Q: What does PET-OMat-S (machine-learned potential) give for CoHf<sub>4</sub>Ru<sub>3</sub> in Pmmm?
A: The compression modulus is 184 GPa.